1. Ti2Nb2SeS (space group Imma): r2SCAN+D3(BJ) average DOS within approximately ±0.4 eV of the Fermi level 0.590 states/eV per atom
2. cubic perovskite KTaO3, -2.4% uniaxial strain parallel to [001]: HSE06 calculated band-gap energy 3.55 eV; vs measured: unstrained KTaO3 (perovskite, Pm-3m): band gap 3.5 eV
3. In2Ga3N5 (space group Imm2): GGA-PBEsol (remark: without LO-TO splitting) highest Γ-point phonon frequency 660 1/cm
4. Ba2SrSO6 (space group Fm-3m), at 1.5 GPa: HSE06 calculated band-gap energy 5.53 eV
5. Ba2LuPO6 (space group Fm-3m), biaxially strained by -0.8% in the (001) plane: PET-MAD-S 1.6 (machine-learned potential) (remark: without LO-TO splitting) highest Γ-point phonon frequency 770 1/cm
6. ZrTi4VN6 (space group R3): HSE06 E_f -1.60 eV per atom
7. Mn2N (space group P63/mmc), +3.6% biaxial strain in the (0001) plane: vdW-DF (remark: without LO-TO splitting) highest Γ-point phonon frequency 476 1/cm
8. Pb5S3Se2 (space group C2/m): PET-OMAD-S (machine-learned potential) (remark: without LO-TO splitting) highest Γ-point phonon frequency 192 1/cm
9. KSbS2 (space group P-3m1): PET-OMAD-S+D3(BJ) (machine-learned potential) mean atomic volume 24.5 Å3/atom
10. HgSnSbBi (space group R3m): r²SCAN mean atomic volume 37.1 Å3/atom
11. Li7Sb (space group P-6m2): GGA-PBEsol mean atomic volume 18.5 Å3/atom
12. Co4Al2InGe (space group Pmmm): r²SCAN E_f -0.19 eV per atom